With PBEsol, we obtain for C_i in Ru [P63/mmc] (remark: not checked against measurements) a formation energy above that of the most favorable C site of 0.00 eV.
Calculations on a Ga atom (bonded to 4 O; 3.05 Å from the defect) at interstitial H (charge -1; as H on metal; nearest metals Ga at 1.7 Å, In at 1.9 Å, Zn at 2.2 Å, Ga at 3.0 Å and In at 3.4 Å) in a-In–Ga–Zn–O with cation ratio In:Ga:Zn = 3:1:2 with r²SCAN (remark: such values missed their lab check; a learned potential made the glass; the structure isn't a minimum in HSE06; usually not the lowest form at this charge) yield a ⁷¹Ga quadrupolar coupling constant C_Q of 17.7 MHz and an EFG asymmetry parameter η of 0.73.
With ωB97X-D3(BJ), we obtain for gaseous ScCp3⁻ (doublet, anion of: tris(cyclopentadienyl)scandium) a Hirshfeld charge q(Sc) of 0.29 e, a Hirshfeld charge per Cp ligand of -0.43 e, a Hirshfeld atomic spin population of scandium of 0.74 and a Hirshfeld spin population on each cyclopentadienyl ligand of 0.09.
With ωB97M-V//ωB97X-D3(BJ), we obtain for the gas-phase dissociation MoMeCl5⁺ (rearranged) → MoMeCl4⁺ (rearranged) + Cl (remark: not checked against measurements) a reaction energy for dissociation at 0 K of 2.39 eV.
With r²SCAN, we obtain for an In atom (bonded to 6 O; 2.66 Å from the defect) at interstitial H (charge +1; as a hydroxyl; nearest metals Ga at 2.4 Å, In at 2.7 Å, Ga at 2.8 Å, In at 2.8 Å and In at 2.8 Å) in amorphous In-Ga-Zn oxide (In:Ga:Zn = 4:2:3) (remark: not checked against measurements; a learned potential made the glass; without the cell's charged background, about 0.2 eV higher per unit of positive charge; with the core hole its sign may differ) an initial-state contribution to the In 1s binding energy shift from the average over In atoms in the defect-free film of -0.17 eV and an initial-state In 1s core-level binding energy shift relative to the same atom in the defect-free structure of 0.11 eV.
With TASK, we obtain for vacant O site near the boundary between non-crystalline Al2O3 and non-crystalline InGa3Zn2O8 (z = 0.4 Å into amorphous Al2O3, with z = 0 at interface 2) (remark: one site in one model; a metastable level in HSE06; a nearby site is lower; a lower state of another sort isn't counted; the same calculation in HSE06 missed its lab check) a trap energy E_T − E_V for the +1/0 transition, with respect to the a-InGa3Zn2O8 valence band of 2.17 eV.
With HISS, we obtain for an O vacancy in the near-interface region of amorphous Al2O3 on (001)-oriented bixbyite In2O3 (0.0 Å into the bixbyite In2O3 from interface 1, total charge 0, reaction: the O vacancy + H2 → 2 H on its cations) (remark: one path at one site in one model; not checked against measurements) an activation barrier in the forward direction of 0.93 eV, a reverse barrier of 1.17 eV and an E_FS − E_IS of -0.24 eV.
Calculations on a surface O atom (bonded to 2 H and Zr; donating an H bond to O; 0.9 Å above the adsorbate-free surface's top heavy atom) beside reacted acetic acid (split into C2H3O2 (on Zr) and H (on O)) on hydroxylated m-ZrO2(-111) at a bridging OH coverage of 4.5 nm⁻² (adsorbed at an areal density of 0.75/nm²) with r2SCAN ΔSCF on r2SCAN+rVV10 geometries (remark: its lab check passed, but had no case like this; other products may be lower) yield an O 1s core ionization energy (relative to the vacuum level of the surface with no adsorbate, calibrated using one experimental peak) of 537.98 eV, an O 1s core-level shift with respect to the substrate line of 3.32 eV, an initial-state contribution to the substrate-referenced oxygen 1s binding-energy shift of 1.40 eV and a relaxation contribution to the O 1s chemical shift with respect to the substrate peak of 1.92 eV.
Calculations on wurtzite GaN alloyed with B at 4.17% of the cation sites (-3% biaxially strained (0001) film, disorder represented by a single Ga46B2N48 SQS, concerted polarization flip through the flat-layered hexagonal structure) with r2SCAN+rVV10 yield a transition-state cell volume normalized per cation site of 23.90 Å^3, a c/a ratio at the transition state of 1.934 and a computed bandgap (at the transition state) of 2.09 eV.
Calculations on the O-site Cl dopant in low-density a-InGaZnO4 (4.75 g/cc) (where the host O had one 1.82 Å bond to Ga and two bonds to In of 2.06 and 2.11 Å) with HSE06 (remark: a learned potential made the glass; not checked against measurements; one site in one model; the ion has left its site, so it's more like an interstitial near a neutral vacancy; a lower form of another sort isn't counted) yield a (+1/-1) defect level below the bottom of the conduction band of 0.07 eV.
Calculations on the reaction O-H* + AlMe2(OiPr) → O-AlMe2* + iPrOH (AlMe2(OiPr) = isopropoxodimethylaluminium) at a full inhibitor layer of (dimethylamino)trimethylsilane (bound by SiMe3(NMe2) + H* → SiC3H9* + C2H7N; 2.7 per nm²), less one molecule per cell, on amorphous Al2O3 with 7.2 OH per 100 Å² of surface (surface cell area 1.11 nm², p = 10 Pa) with transition-state theory on r2SCAN+rVV10 (remark: not checked against measurements; one patch of a glass that a learned potential made; the slab has a lower form; with estimated vibrations) yield a log10(net TOF / s⁻¹) at 150 °C, without competing reactions of 4.4, a log10(net TOF / s⁻¹) at 250 °C, without competing reactions of 4.3 and a log10(net TOF / s⁻¹) at 350 °C, without competing reactions of 4.3.
Calculations on Si on Hf's site next to Y on Hf's site in monoclinic HfO2 [P21/c] (charge -1, C1 symmetry, local vibrational mode: the 2nd highest of 3, mainly a stretch of O-Si) with HSE06 at r2SCAN's lattice (remark: its lab check passed, but had no case like this; the structure may be metastable in r2SCAN) yield a harmonic wavenumber of 919 cm^-1.
Calculations on the reaction SiCl4(g) → SiCl3* + Cl* (dissociative adsorption) at two bonded surface atoms (bare Si and bare Si) on otherwise H-covered Si(110) (1.25 nm² cell) with r2SCAN+rVV10 yield a TS distance between the two Si atoms that become bonded of 3.23 Å, a d(Cl–Si) at the TS (bond formed) of 2.40 Å, a d(Si–Cl) at the TS (bond cleaved) of 2.19 Å and a lower bound on ν‡ (imaginary mode, absolute value) of 122 cm^-1.
With HSE06, we obtain for missing N atom near the interface of a Si3N4 film on Si(111) (2.2 Å from interface 2 on the amorphous Si3N4 side, bonded to 3 Si atoms, E_F at the valence-band top of Si, relative to molecular N2) (remark: one site in one model; not checked against measurements) a formation energy (q = +1) of 4.14 eV, a formation energy (q = 0) of 5.12 eV and a formation energy (q = -1) of 4.70 eV.
Calculations on the gas-phase reaction GaH2(NEt2) → GaH + HNEt2 with ωB97M(2)//PBE0-D3(BJ) (remark: not checked against measurements) yield a reaction enthalpy change, ΔH_rxn (298 K) of 116.0 kJ mol⁻¹.
With RPBE//rev-vdW-DF2, we obtain for CH3O surface species on a Mo5Si3(110) slab with silicon termination (remark: the same calculation in rev-vdW-DF2 missed its lab check) a ΔE_f (vs. CH4(g), H2O(g), H2(g)) of 0.68 eV.
With PBEsol, we obtain for the band of the wag of NH2 bonded to Al (mixed with the rock of NH2 bonded to Al; the 2nd highest in wavenumber of 3 such; 2 modes per cell) on (3 NH2 + NH3)/AlN(0001) with one adsorbate atop every surface Al (supercell cross-section 1.0 nm²) (remark: not checked against measurements; the slab has an unscreened polarization field) an infrared band strength per cell for out-of-plane polarisation of 0.0 km/mol.
Calculations on an In atom (bonded to 4 O and 1 H; to 5 O without the defect; 1.91 Å from the defect) at an O vacancy holding two H (charge 0; as two H on metals; the missing O was bonded to 1 In, 2 Ga and 1 Zn; nearest metals Ga at 1.8 Å, Ga at 2.1 Å, In at 2.1 Å, Zn at 2.6 Å and Zn at 3.6 Å) in a-In–Ga–Zn–O with cation ratio In:Ga:Zn = 1:2:1 with r²SCAN (remark: such values missed their lab check, which had only other elements; a learned potential made the glass) yield a ¹¹⁵In quadrupole coupling C_Q (eQV_zz/h) of 359 MHz and an EFG asymmetry parameter η of 0.53.
Calculations on aqueous-phase scission of the silicon–oxygen bond in Si(OSiH3)F2-OSiH3 (a molecular model for SiO2) by H3PO4 (1 M etchant, 3 more waters treated explicitly, associative channel) with DLPNO-CCSD(T)/CBS//B3LYP-D4 plus ωB97M-V/SMD solvation (remark: this method missed its lab check; the change with temperature is unreliable) yield a log10(k_Eyring/s⁻¹) per bond at 80 °C with 1 mol/L etchant of 0.4 and a log10(k_Eyring/s⁻¹) per bond at 160 °C with 1 mol/L etchant of 0.7.
Calculations on an isolated neutral Zn–In atom pair (energetically lowest electronic state obtained) with scalar-relativistic r2SCAN yield a highest occupied one-electron energy level at an internuclear separation of 0.3 Å of -2.42 eV, a highest occupied one-electron energy level at an internuclear separation of 0.35 Å of -2.71 eV, a highest occupied one-electron energy level at an internuclear separation of 0.4 Å of -3.74 eV, a highest occupied one-electron energy level at an internuclear separation of 0.45 Å of -6.95 eV, a highest occupied one-electron energy level at an internuclear separation of 0.5 Å of -5.68 eV and a highest occupied one-electron energy level at an internuclear separation of 0.6 Å of -5.03 eV.
With r²SCAN, we obtain for a-In-W-O (In:W = 14:1) containing an H_i defect (-1 charge, hydroxyl H on an O linked to In at 2.16, 2.27, 2.37 Å, next O at 1.59 Å from H) (remark: a learned potential made the glass; this method's wavenumbers just missed their lab check) a ν_O-H (harmonic) of 2742 cm^-1, an interatomic distance of the O–H bond of 1.014 Å and a net charge on H by Bader partitioning of 0.61 e.
With a collision-limit estimate on ωB97M(2)//PBE0-D3(BJ), we obtain for the gas-phase reaction [Hf(SMe)4]2 → 2 Hf(SMe)4 (remark: not checked against measurements) a common logarithm of an upper bound on the high-pressure-limit rate constant in s⁻¹ at 200 °C of 0.1, a common logarithm of an upper bound on the high-pressure-limit rate constant in s⁻¹ at 300 °C of 3.6 and a common logarithm of an upper bound on the high-pressure-limit rate constant in s⁻¹ at 400 °C of 6.0.
With rev-vdW-DF2, we obtain for TaF2(a) + H(a) → TaF(a) + HF(a) on TaSi2(10-12) (Si-terminated) (remark: the saddle is only one stage's, and another may be higher; DFT didn't follow the whole path) a d(Ta–F) at the transition state for the bond being cleaved of 2.16 Å, a F-H bond length in the transition state (forming bond) of 1.23 Å, a transition-state imaginary-mode wavenumber with immobile slab atoms, sign dropped of 1009 cm^-1, a net QTAIM charge on the adsorbate in the transition state of 0.40 e and a zero-point energy correction to the forward activation energy of -0.09 eV.
Calculations on a Si atom (in C2H7O3Si; bonded to 3 O, and to O of the surface) of the adsorbed product of the step O-Si(nPr)(OMe)2* + H2O → O-Si(OH)(OMe)2* + C3H8 (earlier: Si(nPr)(OMe)3 binds at O-H and loses OMe as MeOH) on (101) surface of α-cristobalite SiO2 with a single-silanol density of 4.9 nm⁻² (adsorbed at an areal density of 0.61/nm²) with PBEsol ΔSCF on r2SCAN+rVV10 geometries (remark: its lab check passed, but had no case like this; the product may have lower forms) yield a Si 2p3/2 core ionization energy (relative to the vacuum level of the surface with no adsorbate, calibrated using one experimental peak) of 108.16 eV and a Si 2p3/2 core-level shift with respect to the substrate line of -0.25 eV.